When As substituting for Si (site 1 of 7) in SnSi13 in Imm2 (1 in 26) is calculated with r²SCAN, the length of lattice vector a is 3.915 Å, the lattice parameter b is 27.29 Å, the c-axis lattice parameter is 5.517 Å, the average distance from the impurity site to the 4 nearest atoms is 2.449 Å and the lattice volume change on a per-atom basis is 0.100 %.

When the (0001) surface of ordered YGa₁.₅Al₁.₅ in #166 (9.3 Å film) is calculated with HSE06, the workfunction is 3.6 eV.

We ran optPBE-vdW on the (100) surface of BaYb2NiO5 in Immm (3.7 Å film) (remark: 4f moments left out) and found that its magnetic moment is 0.2 μB per atom.

We ran r²SCAN+SOC on sulfur substituting for arsenic (SAs) in Pb₂AsI in #160 (1 in 7) (remark: doubtful: it includes the strain energy of another functional's geometry) and found that its substitution energy is -0.6 eV.

We ran r²SCAN on the (100) surface of ordered Hf₀.₈Ti₀.₂N in #87 (14.1 Å film) and found that its workfunction is 2.3 eV.

We ran r²SCAN on a neutral Cu vacancy in SrCu3O4 in Pm-3n (32-atom cell, from the pure elements) and found that its energy of formation is 0.9 eV.

We ran HSE06 on aluminum substituting for manganese (AlMn) (site 2 of 2) in MnBi₂S₄ in #2 (1 in 4) (remark: not the ground state) and found that its calculated maximum gap around the Fermi energy is 1.520 eV, its calculated energy gap between occupied and unoccupied states is 0.000 eV, its net magnetic moment of the simulation cell (spin only) is 14 μB and its largest on-site spin moment is 4.490 μB.

When barium substituting for rubidium (BaRb) (site 2 of 2) in ordered Cs₀.₂Rb₀.₈Br in #71 (1 in 12) is calculated with r²SCAN, the length of lattice vector a is 4.987 Å, the lattice parameter b is 7.064 Å, the c-axis lattice parameter is 24.95 Å, the average distance from the impurity site to the 6 nearest atoms is 3.272 Å and the lattice volume change on a per-atom basis is 2.078 %.

We ran HSE12+SOC on SrInClBr2 in P21/m (remark: doubtful) and found that its harmonic average of the effective mass of holes over crystal directions is 4.535 m_0.

When Cs2InCrI5Cl in I4mm is calculated with HISS (remark: not the ground state), the largest on-site spin moment is 3.136 μB.

We ran MACE-MPA-0 (machine-learned potential) on ordered Hf₀.₅Ti₁.₅Ru in #38 and found that its formation enthalpy is -0.5 eV per atom.

We ran SG4 on the (101̄0) surface of Hf₃PtAl₃Ge₂ in #189 (17.6 Å film) and found that its near-Fermi-level density of states (DOS, window half-width ≈ 0.2 eV) is 0.582 states/eV per atom.

We ran HISS+SOC on the (100) surface of PbClI in #129 (7.1 Å film) and found that its valence band maximum below the vacuum level is 7.0 eV.

We ran HSE06 on Pd₉In₂Sb in #123 and found that its near-Fermi-level density of states (DOS, window half-width ≈ 0.4 eV) is 0.358 states/eV per atom.

We ran PBEsol+DMFT on gold substituting for rhodium (AuRh) in ScMnRh₂ in #225 (1 in 16) and found that its max. long-lived d moment (PM state) is 4.021 μB and its maximum short-time (τ = 0) d-shell moment is 4.114 μB.

When Fe₃Co₃NiPt in #12 is calculated with N12, the formation enthalpy is 0.0 eV per atom.